{"compound": "NiCl2 (10-14) with one NiCl2 unit added", "system": "reaction Ni* + 2 Cl* + 2 HI(g) → NiI2(g) + 2 HCl(g) at the added Ni atom (originally bonded to 4 Cl), surface unit cell of 1.44 nm²", "method": "r2SCAN+rVV10", "remark": "this method missed its lab check on which materials etch; a lower magnetic state may exist", "ΔE_rxn per atom removed (overall reaction) [eV]": 0.97}
{"compound": "(111) SrF2 surface", "system": "reaction Sr* + 2 F* + HCOOH(g) → Sr vacancy + SrF(HCOO)(g) + HF(g) at a top Sr atom (originally bonded to 7 F), surface unit cell of 1.29 nm²", "method": "ωB97M-V//r2SCAN+rVV10", "remark": "r2SCAN+rVV10 missed its lab check on which materials etch", "ΔE_rxn per atom removed (overall reaction) [eV]": 6.43}
{"compound": "AlF3 (amorphous)", "system": "reaction Al* + 3 F* + 2 NH3(g) → Al vacancy + AlF3(NH3)2(g) at a top Al atom (originally bonded to 5 F), surface unit cell of 1.39 nm²", "method": "RPBE//r2SCAN+rVV10", "remark": "not checked against measurements; one site of one small amorphous model", "ΔE_rxn per atom removed (overall reaction) [eV]": 0.32}
{"compound": "fluorinated (-111) facet of m-HfO2 carrying 18.3 F per square nanometre", "system": "reaction Hf* + 4 F* + 3 HNMe2(g) → Hf vacancy + HfF(NMe2)3(g) + 3 HF(g) at a top Hf atom (originally bonded to 6 F; already out on the surface, 6.3 Å from its lattice site), after surface restructuring, in a cell of 1.31 nm²", "method": "RPBE//r2SCAN+rVV10", "remark": "r2SCAN+rVV10 missed its lab check on which materials etch; the last uptake includes an O atom's return to its site; the surface has many rebuilt forms, and lower ones may exist; the surface is metastable, as it has a lower form", "ΔE_rxn per atom removed (overall reaction) [eV]": 4.66}
{"compound": "(10-14) MnCl2 surface", "system": "reaction Mn* + 2 Cl* + CH3OH(g) → Mn vacancy + MnCl(OCH3)(g) + HCl(g) at a top Mn atom (originally bonded to 5 Cl), surface unit cell of 1.58 nm²", "method": "HSE06-D3(BJ)//r2SCAN+rVV10", "remark": "r2SCAN+rVV10 missed its lab check on which materials etch", "ΔE_rxn per atom removed (overall reaction) [eV]": 3.92}
{"compound": "sixfold-coordinated site on ScF3(100)", "system": "reaction Sc* + 3 F* + 2 HCOOH(g) → Sc vacancy + ScF(HCOO)2(g) + 2 HF(g) at a top Sc atom (originally bonded to 6 F), surface unit cell of 1.62 nm²", "method": "RPBE//r2SCAN+rVV10", "remark": "r2SCAN+rVV10 missed its lab check on which materials etch; includes a rearrangement of the surface; the vacancy's form may be peculiar to r2SCAN+rVV10", "ΔE_rxn per atom removed (overall reaction) [eV]": 4.11}
{"compound": "(-111) HfF4 surface", "system": "reaction Hf* + 4 F* + 4 CH4(g) → Hf vacancy + Hf(CH3)4(g) + 4 HF(g) at a top Hf atom (originally bonded to 6 F), surface unit cell of 1.78 nm²", "method": "r2SCAN+rVV10", "remark": "this method missed its lab check on which materials etch", "ΔE_rxn per atom removed (overall reaction) [eV]": 12.82}
{"compound": "CoF2(110)", "system": "reaction Co* + 2 F* + SiCl4(g) → Co vacancy + CoFCl(g) + SiFCl3(g) at a top Co atom (originally bonded to 5 F), 1.25 nm² cell", "method": "rev-vdW-DF2//r2SCAN+rVV10", "remark": "r2SCAN+rVV10 missed its lab check on which materials etch; its electronic state is in doubt", "ΔE_rxn per atom removed (overall reaction) [eV]": 2.33}
{"compound": "(111) BaF2 surface", "system": "reaction Ba* + 2 F* + C2H6(g) → Ba vacancy + BaF(C2H5)(g) + HF(g) at a top Ba atom (originally bonded to 7 F), surface unit cell of 1.48 nm²", "method": "r2SCAN+rVV10", "remark": "this method missed its lab check on which materials etch", "ΔE_rxn per atom removed (overall reaction) [eV]": 8.91}
{"compound": "GaF3 (01-12) with one GaF3 unit added", "system": "reaction Ga* + 3 F* + 3 HI(g) → GaI3(g) + 3 HF(g) at the added Ga atom (originally bonded to 6 F), surface unit cell of 2.01 nm²", "method": "HSE06-D3(BJ)//r2SCAN+rVV10", "remark": "r2SCAN+rVV10 missed its lab check on which materials etch", "ΔE_rxn per atom removed (overall reaction) [eV]": 0.43}